With HSE06+SOC, we obtain for CB electrons in tetragonal Ba2SrHf2O7 [I4/mmm] a Seebeck coefficient at 900 K (doping 1e+18 per cm³) of -709 μV/K, a Seebeck coefficient at 900 K (doping 1e+19 per cm³) of -511 μV/K, a Seebeck coefficient at 900 K (doping 1e+20 per cm³) of -313 μV/K and a Seebeck coefficient at 900 K (doping 1e+21 per cm³) of -118 μV/K. With r²SCAN, we obtain for Cu2SiS3 [Imm2] (remark: without LO-TO splitting) a top optical phonon of 557 cm-1.